When selenium-site tellurium in SnHf₂S₄Se₂ (space group P3̄m1) (1-in-8 replacement) is calculated with HSE06+D3(BJ), the substitutional energy is 0.8 eV.
When selenium-site chlorine (site 3 of 5) in Pt₂Hf₂Se₅Te₃ (space group Pm) (1-in-10 replacement) is calculated with rVV10, the substitutional energy is -0.8 eV.
When Mo substituting for Ti (5-fold site) in Ti4N3 (space group Cmmm) (1 in 16) is calculated with DFT-r2SCAN, the substitutional energy is 2.6 eV.
When oxygen-site selenium (next to 2 Ta) in Nb₄TaSr₂O₉ (space group P4/mmm) (1-in-18 replacement) is calculated with BEEF-vdW (remark: doubtful: it includes the strain energy of another functional's geometry), the substitutional energy is 4.2 eV.
We ran DFT-HSE06 on Sb substituting for Ge in Zr5TaGe4 (space group P4/m) (1 in 12) (remark: doubtful: it includes the strain energy of another functional's geometry) and found that its substitutional energy is 0.6 eV.
When selenium-site iodine (site 2 of 2) in Pt₃Se₄ (space group R3̄m) (1-in-16 replacement) is calculated with PET-MAD-S 1.6 (machine-learned potential) (remark: doubtful: it includes the strain energy of another functional's geometry), the substitutional energy is 0.5 eV.
When palladium-site gold in PdCo₃ (space group P4/mmm) (1-in-8 replacement) is calculated with DFT-PBEsol, the substitutional energy is 0.3 eV.
We ran DFT-HSE06 on antimony-site tellurium (next to 3 Ga and 1 In) in Ga₇InP₆Sb₂ (space group Pm) (1-in-4 replacement) (remark: doubtful: it includes the strain energy of another functional's geometry) and found that its substitutional energy is 0.6 eV.
When Pt substituting for Pd in Ti3Pd (space group Pm-3n) (1 in 8) is calculated with DFT-PBEsol, the substitutional energy is -1.2 eV.
When yttrium-site gadolinium (next to 2 As and 4 Se) in Y₄AsSe₃ (space group Pm3̄m) (1-in-16 replacement) is calculated with DFT-r2SCAN (remark: doubtful: it includes the strain energy of another functional's geometry), the substitutional energy is 0.1 eV.
We ran r2SCAN+SOC on V substituting for Ti (site 1 of 3) in TaTi5C4Si2 (space group P-3m1) (1 in 20) (remark: doubtful: it includes the strain energy of another functional's geometry) and found that its substitutional energy is 0.6 eV.
We ran DFT-r2SCAN on Ta substituting for V (site 1 of 3) in NbVNi (space group Amm2) (1 in 12) and found that its substitutional energy is 0.7 eV.
We ran rVV10 on P substituting for Te (site 1 of 2) in Zr3SSe3Te2 (space group P3m1) (1 in 8) and found that its substitutional energy is 0.8 eV.
When magnesium-site tin (13-fold site) in Ga₂PtMg₆ (space group P31m) (1-in-36 replacement) is calculated with DFT-PBEsol (remark: doubtful), the substitutional energy is 0.1 eV.
We ran PET-OMat-S (machine-learned potential) on silicon-site lithium (site 1 of 3) in 6H-SiC (1-in-24 replacement) and found that its substitutional energy is 5.0 eV.
We ran MACE-MPA-0 (machine-learned potential) on titanium-site vanadium in TiZr₂C₃ (space group I4/mmm) (1-in-5 replacement) and found that its substitutional energy is 1.2 eV.